Simulation summary

rhombohedral Mn3Mo2Si (space group No. 166)
functional: r2SCAN + SOC
orbital moments (spins along [0.31 0.62 1], Mn): 0.014 μB
orbital moments (spins along a, Mn): 0.020 μB